First-principles data

Q: What does PBEsol in Quantum ESPRESSO on r2SCAN+rVV10 geometries give for (0001)-oriented wurtzite GaN between shorted (111)-oriented palladium electrodes (film thickness 8 cation planes, face-centered cubic palladium strained in-plane to match the film, atomically sharp interfaces, single-domain state) (remark: the same calculation in HSE06 missed its lab check; in GaN, electron barriers came out too high and hole barriers too low)?
A: The electron barrier height for polarization directed away from the interface is 1.26 eV, the Schottky barrier for electrons ΦBn (P toward the contact) is 1.03 eV, the hole Schottky barrier height with polarization pointing away from the interface is 0.68 eV and the hole barrier height for polarization directed toward the interface is 0.91 eV.

Task: estimate the HSE06 band edges on the r2SCAN+rVV10 line-up result for a shorted thin-film capacitor of wurtzite-structured Al0.67Sc0.33N(0001) with Ru-terminated RuAl(001) as top and bottom electrodes (8 cation layers thick, ordered alloy with zigzag minority-cation chains, CsCl-type RuAl strained to match the film, abrupt interfaces, single domain) (remark: this method missed its lab check; the electrode is strained by up to 5.5%).
Answer: electron barrier height for polarization directed away from the interface 1.76 eV, Schottky barrier for electrons ΦBn (P toward the contact) 1.12 eV, hole Schottky barrier height with polarization pointing away from the interface 2.31 eV and hole barrier height for polarization directed toward the interface 2.94 eV

Q: What does LDA on r2SCAN+rVV10 geometries give for a tetragonal PbZr0.5Ti0.5O3(001) thin film (space group P4mm) with silver (001) top and bottom electrodes shorted together (17 cation planes thick, ending in PbO, ordered alloy, fcc Ag strained to fit the film, single domain) (remark: the same calculation in HSE06 missed its lab check; an interface reacted)?
A: The electron barrier height for polarization directed away from the interface is 1.28 eV, the Schottky barrier for electrons ΦBn (P toward the contact) is 0.92 eV, the hole Schottky barrier height with polarization pointing away from the interface is 1.05 eV and the hole barrier height for polarization directed toward the interface is 1.41 eV.

Task: estimate the HSE06 band edges on the r2SCAN+rVV10 line-up result for the short-circuited VN/o-Hf0.5Zr0.5O2/VN heterostructure (polar Pca2_1 phase, V-terminated electrodes, all layers (111)-oriented) (d = 6 cation planes, ordered cation sublattice, B1-phase VN strained to be commensurate with the film, one domain, abrupt junctions, P referred to the cubic fluorite parent phase) (remark: this method missed its lab check; the electrode is strained by up to 6.9%; an electrode reconstructed).
Answer: electron barrier height for polarization directed away from the interface 1.49 eV, Schottky barrier for electrons ΦBn (P toward the contact) 1.39 eV, hole Schottky barrier height with polarization pointing away from the interface 4.28 eV and hole barrier height for polarization directed toward the interface 4.38 eV

Q: What does LDA on r2SCAN+rVV10 geometries give for a wurtzite-structured Al0.67Sc0.33N(0001) thin film with ruthenium (0001) top and bottom electrodes shorted together (thickness: 8 cation planes, alloy ordering: zigzag chains of the minority cation, electrodes: hcp Ru strained to the film, model: abrupt, single-domain) (remark: the same calculation in HSE06 missed its lab check)?
A: The electron barrier height for polarization directed away from the interface is 1.12 eV, the Schottky barrier for electrons ΦBn (P toward the contact) is 1.41 eV, the hole Schottky barrier height with polarization pointing away from the interface is 1.68 eV and the hole barrier height for polarization directed toward the interface is 1.40 eV.

Q: What does RPBE on r2SCAN+rVV10 geometries give for a shorted capacitor of tetragonal (P4mm) KNbO3 (001) between Rh(001) electrodes (17 cation planes thick, ending in NbO2, fcc Rh strained to fit the film, abrupt single-domain model) (remark: the same calculation in HSE06 missed its lab check; sensitive to the k-mesh; carriers spilled into the film in r2SCAN+rVV10, so barriers and fields reflect a pinned band edge, not the interface)?
A: The electron barrier height for polarization directed away from the interface is 0.08 eV, the Schottky barrier for electrons ΦBn (P toward the contact) is -0.50 eV, the hole Schottky barrier height with polarization pointing away from the interface is 1.56 eV and the hole barrier height for polarization directed toward the interface is 2.14 eV.

Q: What does LDA on r2SCAN+rVV10 geometries give for a shorted capacitor of tetragonal (P4mm) BaTiO3 (001) between SrO-ended SrRuO3(001) electrodes (17 cation planes thick, ending in TiO2, cubic perovskite SrRuO3 strained to fit the film, abrupt single-domain model, with Hf in place of all the outermost cations at its top interface, polarized toward the top interface) (remark: the same calculation in HSE06 missed its lab check; a band edge may be pinned at the Fermi level)?
A: The electron barrier height for polarization directed away from the interface is 0.80 eV, the Schottky barrier for electrons ΦBn (P toward the contact) is 0.10 eV, the hole Schottky barrier height with polarization pointing away from the interface is 0.96 eV and the hole barrier height for polarization directed toward the interface is 1.66 eV.

Task: estimate the PBEsol with a finer k-mesh on r2SCAN+rVV10 geometries result for a shorted capacitor of (0001)-oriented wurtzite-type AlN with (001)-oriented, VO2-terminated SrVO3 electrodes (8 cation layers thick, cubic perovskite SrVO3 strained to match the film, single domain with abrupt interfaces) (remark: the same calculation in HSE06 missed its lab check; an electrode reconstructed; sensitive to spin).
Answer: electron barrier height for polarization directed away from the interface 2.94 eV, Schottky barrier for electrons ΦBn (P toward the contact) 1.42 eV, hole Schottky barrier height with polarization pointing away from the interface 1.23 eV and hole barrier height for polarization directed toward the interface 2.75 eV

Task: estimate the PBEsol with a finer k-mesh on r2SCAN+rVV10 geometries result for tetragonal-phase (P4mm) BaTiO3(001) with SrO-terminated SrIrO3(001) top and bottom contacts shorted together (17 cation-containing layers, TiO2 facing the electrodes, cubic SrIrO3 perovskite strained into registry with the film, atomically abrupt, monodomain) (remark: the same calculation in HSE06 missed its lab check; a band edge may be pinned at the Fermi level).
Answer: electron barrier height for polarization directed away from the interface 0.77 eV, Schottky barrier for electrons ΦBn (P toward the contact) 0.20 eV, hole Schottky barrier height with polarization pointing away from the interface 1.04 eV and hole barrier height for polarization directed toward the interface 1.61 eV

Q: What does LDA on r2SCAN+rVV10 geometries give for a polar Pca2_1 Hf0.5Zr0.5O2(001) slab between the (110) faces of two molybdenum electrodes shorted together (8 cation planes thick, ordered alloy, bcc Mo strained to fit the film, abrupt single-domain model, polarization counted from cubic fluorite, with W in place of all the outermost cations and 1 O added for each outermost cation at its top interface, polarized away from the top interface) (remark: the same calculation in HSE06 missed its lab check; the film became distorted at an interface)?
A: The electron barrier height for polarization directed away from the interface is 1.89 eV, the Schottky barrier for electrons ΦBn (P toward the contact) is 1.17 eV, the hole Schottky barrier height with polarization pointing away from the interface is 2.12 eV and the hole barrier height for polarization directed toward the interface is 2.84 eV.

Task: estimate the PBEsol with a finer k-mesh on r2SCAN+rVV10 geometries result for (0001)-oriented wurtzite-type Al0.75Sc0.25N between Zr-terminated ZrB2(0001) electrodes at zero bias (8 cation layers thick, ordered alloy with zigzag minority-cation chains, AlB2-type ZrB2 strained to match the film, abrupt interfaces, single domain) (remark: the same calculation in HSE06 missed its lab check; carriers spilled into the film in r2SCAN+rVV10, so barriers and fields reflect a pinned band edge, not the interface).
Answer: electron barrier height for polarization directed away from the interface -0.06 eV, Schottky barrier for electrons ΦBn (P toward the contact) 1.65 eV, hole Schottky barrier height with polarization pointing away from the interface 3.79 eV and hole barrier height for polarization directed toward the interface 2.08 eV

Q: What does HSE06 band edges on the r2SCAN+rVV10 line-up give for a shorted capacitor of polar (Pca21) ZrO2 (001) between Mo-ended MoN(0001) electrodes (8 cation planes thick, NiAs-type MoN strained to fit the film, abrupt single-domain model, polarization counted from cubic fluorite) (remark: this method missed its lab check; the electrode is strained by up to 7.6%)?
A: The electron barrier height for polarization directed away from the interface is 1.61 eV, the Schottky barrier for electrons ΦBn (P toward the contact) is 2.31 eV, the hole Schottky barrier height with polarization pointing away from the interface is 3.94 eV and the hole barrier height for polarization directed toward the interface is 3.23 eV.

Task: estimate the r2SCAN+rVV10 result for tetragonal-phase (P4mm) PbTiO3(001) with SrO-terminated SrRuO3(001) top and bottom contacts shorted together (tFE = 17 cation layers, TiO2-terminated, film strain εxx = εyy = -2%, cubic perovskite SrRuO3 strained to the FE lattice, sharp interfaces, single domain) (remark: the same calculation in HSE06 missed its lab check; sensitive to spin; carriers spilled into the film in r2SCAN+rVV10, so barriers and fields reflect a pinned band edge, not the interface).
Answer: electron barrier height for polarization directed away from the interface 1.85 eV, Schottky barrier for electrons ΦBn (P toward the contact) -0.49 eV, hole Schottky barrier height with polarization pointing away from the interface 0.12 eV and hole barrier height for polarization directed toward the interface 2.45 eV

Q: What does LDA on r2SCAN+rVV10 geometries give for a short-circuited capacitor of tetragonal P4mm BaTiO3(001) with Ni-terminated NiAl(001) electrodes (16 cation planes thick, ending in TiO2 below and BaO above, CsCl-type NiAl strained to fit the film, abrupt single-domain model, polarized toward the top interface, reached by spontaneous reversal from the opposite polarity) (remark: the same calculation in HSE06 missed its lab check; a band edge is near the Fermi level in r2SCAN+rVV10, so carriers may spill into the film)?
A: The electron barrier height for polarization directed away from the interface is 0.17 eV, the Schottky barrier for electrons ΦBn (P toward the contact) is 0.06 eV, the hole Schottky barrier height with polarization pointing away from the interface is 1.60 eV and the hole barrier height for polarization directed toward the interface is 1.72 eV.

Q: What does PBEsol with a finer k-mesh on r2SCAN+rVV10 geometries give for a shorted capacitor of polar (Pca21) Hf0.5Zr0.5O2 (001) between Ti-ended TiN(111) electrodes (8 cation planes thick, ordered alloy, rock-salt TiN strained to fit the film, abrupt single-domain model, polarization counted from cubic fluorite, with 1/2 N added for each outermost cation at its top interface, polarized away from the top interface) (remark: the same calculation in HSE06 missed its lab check; the film became distorted at an interface)?
A: The electron barrier height for polarization directed away from the interface is 0.98 eV, the Schottky barrier for electrons ΦBn (P toward the contact) is 0.40 eV, the hole Schottky barrier height with polarization pointing away from the interface is 3.03 eV and the hole barrier height for polarization directed toward the interface is 3.61 eV.

Q: What does r2SCAN+rVV10 give for a shorted capacitor of wurtzite AlN (0001) between CoAl(110) electrodes (8 cation planes thick, CsCl-type CoAl strained to fit the film, abrupt single-domain model) (remark: the same calculation in HSE06 missed its lab check)?
A: The electron barrier height for polarization directed away from the interface is 2.52 eV, the Schottky barrier for electrons ΦBn (P toward the contact) is 3.07 eV, the hole Schottky barrier height with polarization pointing away from the interface is 2.42 eV and the hole barrier height for polarization directed toward the interface is 1.87 eV.

Q: What does LDA on r2SCAN+rVV10 geometries give for a shorted capacitor of polar (Pca21) Hf0.5Zr0.5O2 (001) between W(110) electrodes (8 cation planes thick, ordered alloy, bcc W strained to fit the film, abrupt single-domain model, polarization counted from cubic fluorite, with 1 O removed for each outermost cation at its top interface, polarized away from the top interface) (remark: the same calculation in HSE06 missed its lab check)?
A: The electron barrier height for polarization directed away from the interface is 1.21 eV, the Schottky barrier for electrons ΦBn (P toward the contact) is 1.58 eV, the hole Schottky barrier height with polarization pointing away from the interface is 2.80 eV and the hole barrier height for polarization directed toward the interface is 2.42 eV.

Task: estimate the PBEsol with a finer k-mesh on r2SCAN+rVV10 geometries result for a wurtzite-structured Al0.67Sc0.33N(0001) thin film with hafnium (0001) top and bottom electrodes shorted together (8 cation monolayers, zigzag-chain minority-cation order, hcp Hf epitaxially strained to the film, single-domain state) (remark: the same calculation in HSE06 missed its lab check; an interface reacted; a band edge is near the Fermi level in r2SCAN+rVV10, so carriers may spill into the film).
Answer: electron barrier height for polarization directed away from the interface -0.01 eV, Schottky barrier for electrons ΦBn (P toward the contact) 0.64 eV, hole Schottky barrier height with polarization pointing away from the interface 2.72 eV and hole barrier height for polarization directed toward the interface 2.06 eV

Q: What does RPBE on r2SCAN+rVV10 geometries give for a tetragonal KNbO3(001) thin film (space group P4mm) with palladium (001) top and bottom electrodes shorted together (17 cation planes thick, ending in NbO2, fcc Pd strained to fit the film, abrupt single-domain model) (remark: the same calculation in HSE06 missed its lab check; sensitive to the k-mesh; carriers spilled into the film in r2SCAN+rVV10, so barriers and fields reflect a pinned band edge, not the interface)?
A: The electron barrier height for polarization directed away from the interface is -0.10 eV, the Schottky barrier for electrons ΦBn (P toward the contact) is -0.44 eV, the hole Schottky barrier height with polarization pointing away from the interface is 1.74 eV and the hole barrier height for polarization directed toward the interface is 2.08 eV.

Q: What does TASK on r2SCAN+rVV10 geometries give for a tetragonal BaTiO3(001) thin film (space group P4mm) with palladium (001) top and bottom electrodes shorted together (16 cation planes thick, ending in TiO2 below and BaO above, fcc Pd strained to fit the film, abrupt single-domain model, polarized toward the top interface) (remark: the same calculation in HSE06 missed its lab check)?
A: The electron barrier height for polarization directed away from the interface is 0.74 eV, the Schottky barrier for electrons ΦBn (P toward the contact) is 0.84 eV, the hole Schottky barrier height with polarization pointing away from the interface is 1.89 eV and the hole barrier height for polarization directed toward the interface is 1.79 eV.

Task: estimate the PBEsol with a finer k-mesh on r2SCAN+rVV10 geometries result for a shorted capacitor of polar (Pca21) Hf0.5Zr0.5O2 (111) between Ru(0001) electrodes (6 cation planes thick, ordered alloy, hcp Ru strained to fit the film, abrupt single-domain model, polarization counted from cubic fluorite, with 1/2 O removed and 1/2 F added for each outermost cation at its top interface, polarized away from the top interface) (remark: the same calculation in HSE06 missed its lab check).
Answer: electron barrier height for polarization directed away from the interface 1.35 eV, Schottky barrier for electrons ΦBn (P toward the contact) 1.75 eV, hole Schottky barrier height with polarization pointing away from the interface 2.66 eV and hole barrier height for polarization directed toward the interface 2.25 eV

Task: estimate the PBEsol on r2SCAN+rVV10 geometries result for a shorted capacitor of wurtzite Ga0.67Sc0.33N (0001) between Ti(0001) electrodes (8 cation planes thick, ordered alloy with zigzag chains of the rarer cation, hcp Ti strained to fit the film, single domain) (remark: the same calculation in HSE06 missed its lab check; an electrode reconstructed; an interface reacted).
Answer: electron barrier height for polarization directed away from the interface 0.81 eV, Schottky barrier for electrons ΦBn (P toward the contact) 1.35 eV, hole Schottky barrier height with polarization pointing away from the interface 2.24 eV and hole barrier height for polarization directed toward the interface 1.69 eV

Q: What does PBEsol with a finer k-mesh on r2SCAN+rVV10 geometries give for a shorted capacitor of wurtzite AlN (0001) between W-ended WN(0001) electrodes (8 cation planes thick, NiAs-type WN strained to fit the film, abrupt single-domain model) (remark: the same calculation in HSE06 missed its lab check)?
A: The electron barrier height for polarization directed away from the interface is 1.87 eV, the Schottky barrier for electrons ΦBn (P toward the contact) is 2.58 eV, the hole Schottky barrier height with polarization pointing away from the interface is 2.37 eV and the hole barrier height for polarization directed toward the interface is 1.66 eV.

Task: estimate the PBEsol in Quantum ESPRESSO on r2SCAN+rVV10 geometries result for a wurtzite-structured AlN(0001) thin film with zirconium (0001) top and bottom electrodes shorted together (8 cation planes thick, hcp Zr strained to fit the film, single domain) (remark: the same calculation in HSE06 missed its lab check; an electrode reconstructed; an interface reacted).
Answer: electron barrier height for polarization directed away from the interface 1.77 eV, Schottky barrier for electrons ΦBn (P toward the contact) 2.23 eV, hole Schottky barrier height with polarization pointing away from the interface 2.45 eV and hole barrier height for polarization directed toward the interface 1.99 eV

Q: What does LDA on r2SCAN+rVV10 geometries give for a polar Pca2_1 Hf0.5Zr0.5O2(001) slab between the (111) faces of two copper electrodes shorted together (single-domain ordered-alloy film of 8 cation layers, abrupt interfaces, fcc-Cu coherently strained to the film, cubic fluorite as the polarization reference) (remark: the same calculation in HSE06 missed its lab check)?
A: The electron barrier height for polarization directed away from the interface is 1.71 eV, the Schottky barrier for electrons ΦBn (P toward the contact) is 2.11 eV, the hole Schottky barrier height with polarization pointing away from the interface is 2.29 eV and the hole barrier height for polarization directed toward the interface is 1.89 eV.

Task: estimate the HSE06 band edges on the r2SCAN+rVV10 line-up result for a polar Pca2_1 ZrO2(001) slab between the V faces of two VN(111) electrodes shorted together (monodomain film of 8 cation layers, rocksalt VN electrodes strained to the film lattice, sharp interfaces, P relative to cubic fluorite) (remark: this method missed its lab check; the electrode is strained by up to 5.0%).
Answer: electron barrier height for polarization directed away from the interface 1.60 eV, Schottky barrier for electrons ΦBn (P toward the contact) 1.80 eV, hole Schottky barrier height with polarization pointing away from the interface 3.96 eV and hole barrier height for polarization directed toward the interface 3.76 eV

Q: What does spin-polarized r2SCAN+rVV10 on geometries relaxed without spin give for a shorted capacitor of tetragonal (P4mm) BaTiO3 (001) between Pt(001) electrodes (13 cation planes thick, ending in TiO2, fcc Pt strained to fit the film, abrupt single-domain model) (remark: the same calculation in HSE06 missed its lab check; carriers spilled into the film in r2SCAN+rVV10, so barriers and fields reflect a pinned band edge, not the interface)?
A: The electron barrier height for polarization directed away from the interface is 0.24 eV, the Schottky barrier for electrons ΦBn (P toward the contact) is -0.29 eV, the hole Schottky barrier height with polarization pointing away from the interface is 1.97 eV and the hole barrier height for polarization directed toward the interface is 2.50 eV.

Task: estimate the PBEsol on r2SCAN+rVV10 geometries result for a tetragonal BaTiO3(001) thin film (space group P4mm) with chromium (001) top and bottom electrodes shorted together (17 cation planes thick, ending in BaO, bcc Cr strained to fit the film, abrupt single-domain model, polarity named as it started) (remark: the same calculation in HSE06 missed its lab check; the film lost most of its polarization as it relaxed; carriers spilled into the film in r2SCAN+rVV10, so barriers and fields reflect a pinned band edge, not the interface; rough, as the potential in the film isn't linear).
Answer: electron barrier height for polarization directed away from the interface -0.48 eV, Schottky barrier for electrons ΦBn (P toward the contact) -0.49 eV, hole Schottky barrier height with polarization pointing away from the interface 2.23 eV and hole barrier height for polarization directed toward the interface 2.24 eV

Q: What does PBEsol with a finer k-mesh on r2SCAN+rVV10 geometries give for a polar Pca2_1 HfO2(001) slab between the Ti faces of two TiN(111) electrodes shorted together (monodomain film of 6 cation layers, rocksalt TiN electrodes strained to the film lattice, sharp interfaces, P relative to cubic fluorite) (remark: the same calculation in HSE06 missed its lab check; the film is so thin that its interfaces distort its middle)?
A: The electron barrier height for polarization directed away from the interface is 0.94 eV, the Schottky barrier for electrons ΦBn (P toward the contact) is 1.04 eV, the hole Schottky barrier height with polarization pointing away from the interface is 3.42 eV and the hole barrier height for polarization directed toward the interface is 3.33 eV.

Q: What does r2SCAN+rVV10 give for a tetragonal PbTiO3(001) thin film (space group P4mm) with platinum (001) top and bottom electrodes shorted together (17-cation-layer film, PbO termination, biaxial epitaxial strain of -2%, fcc-Pt strained to the film lattice, abrupt monodomain model) (remark: the same calculation in HSE06 missed its lab check)?
A: The electron barrier height for polarization directed away from the interface is 1.55 eV, the Schottky barrier for electrons ΦBn (P toward the contact) is 0.90 eV, the hole Schottky barrier height with polarization pointing away from the interface is 0.53 eV and the hole barrier height for polarization directed toward the interface is 1.18 eV.

Task: estimate the PBEsol with a finer k-mesh on r2SCAN+rVV10 geometries result for a short-circuited TiN(001)/PbTiO3(001)/TiN(001) heterostructure with PbTiO3 in the tetragonal P4mm phase (17 cation planes thick, ending in PbO, rock-salt TiN strained to fit the film, abrupt single-domain model) (remark: the same calculation in HSE06 missed its lab check; the electrode is strained by up to 8.1%; carriers spilled into the film in r2SCAN+rVV10, so barriers and fields reflect a pinned band edge, not the interface).
Answer: electron barrier height for polarization directed away from the interface -0.07 eV, Schottky barrier for electrons ΦBn (P toward the contact) -0.01 eV, hole Schottky barrier height with polarization pointing away from the interface 1.77 eV and hole barrier height for polarization directed toward the interface 1.70 eV

Task: estimate the HSE06 band edges on the r2SCAN+rVV10 line-up result for (0001)-oriented wurtzite-type AlN between Zr-terminated ZrB2(0001) electrodes at zero bias (8 cation layers, AlB2-type ZrB2 pseudomorphic to the film, single ferroelectric domain, abrupt junctions) (remark: this method missed its lab check).
Answer: electron barrier height for polarization directed away from the interface 0.79 eV, Schottky barrier for electrons ΦBn (P toward the contact) 2.93 eV, hole Schottky barrier height with polarization pointing away from the interface 4.94 eV and hole barrier height for polarization directed toward the interface 2.80 eV